First-principles data

compound & symmetry & method & ratio of absorption cross-section to particle volume for a small sphere suspended in water at wavelengths of 400 to 700 nm [μm²/μm³] & ratio of absorption cross-section to particle volume for a small sphere suspended in water at wavelengths of 700 to 1350 nm [μm²/μm³] \\
\hline
Sr2AgSn & P4/mmm & r2SCAN & 29 & 6.6 \\
DyNiGe₂ & Immm & r2SCAN & 14 & 5.7 \\